SevenNet-l3i5 (machine-learned potential) gives Al<sub>3</sub>V<sub>3</sub>N<sub>8</sub> (Pm) (biaxial ε<sub>∥</sub> = +1.5%, (100) plane) an energy relative to the unstrained cell of 3.363 meV/atom and a mean in-plane stress, positive in tension of 2.953 GPa. r2SCAN gives molybdenum diphosphide (P6<sub>3</sub>/mmc) a volume of 15.1 Å³/atom. LDA gives a two-dimensional (2D) nanosheet of ordered Cd<sub>0.5</sub>Hg<sub>0.5</sub>I<sub>2</sub> an electron affinity of 4.83 eV. PBE predicts that RbLaOSe (Pmm2) has an elastic Debye temperature of 176.3 K. r2SCAN predicts that Pb<sub>2</sub>ZrRuO<sub>6</sub> (Pmm2) has a magnetic moment of 0.20 μB/atom. LDA gives ordered Mg<sub>0.5</sub>Zn<sub>0.5</sub>O (R-3m) (biaxial ε<sub>∥</sub> = -1.5%, (0001) plane) an energy relative to the unstrained cell of 5.246 meV/atom and a mean in-plane stress, positive in tension of -6.133 GPa. PBEsol predicts that Al5P4As (I-4) (-1% biaxial strain in the (001) plane) has a strain normal to the (001) plane of 1.019 %. LDA predicts that AuNi3 (Pmmm) has a formation energy of 0.09 eV/atom. MS2 gives Cu<sub>2</sub>Ga<sub>2</sub>HfSnO<sub>8</sub> (Imm2) a density of states within about 0.4 eV of the Fermi level of 0.221 states/eV per atom, a spin polarisation near the Fermi level of -67.70 % and a largest spin moment on one atom of 0.257 μB. MACE-MPA-0 (machine-learned potential) gives W<sub>5</sub>Mo<sub>2</sub>N<sub>7</sub> (P-6m2) (pressure: 4 GPa) a volume of 9.8 Å³/atom. HSE06@PBE gives SnPbZr<sub>2</sub>O<sub>6</sub> (P4/mmm) a calculated smallest direct gap of 3.112 eV. PBE predicts that ordered Si<sub>0.25</sub>Ge<sub>0.75</sub>O<sub>2</sub> (P3m1) has a lattice constant a of 5.594 Å, a lattice constant c of 9.163 Å, a density of 2.500 g/cm³ and a mean distance to the nearest neighbour of 1.693 Å.